DFT results

When a Li–B defect pair (Li_i–B_Si) in low quartz (silica) (charge -1, spin 1/2, about C1 symmetry, nucleus: O with 2 Si at 1.60 to 1.75 Å and 1 Li at 2.09 Å, 1.75 Å from the atom with the most spin) is calculated with HSE06 (remark: this charge is never the stable one), the net p spin on the atom (in its PAW sphere) is 0.063 electrons.
When Mg on Hf's site next to Ti on Hf's site in HfO2 in Pca21 (charge -1, spin 1/2, about C1 symmetry, nucleus: Hf with 7 O at 2.03 to 2.27 Å, 2.24 Å from the atom with the most spin) is calculated with PBEsol on HSE06 geometries (remark: this charge is never the stable one; the electron may be partly the host's own; the isotropic part lacks core polarization), the isotropic ¹⁷⁷Hf hyperfine coupling a is -13.3 MHz and the axial ¹⁷⁷Hf hyperfine coupling b (A∥ = a + 2b) is -0.42 MHz.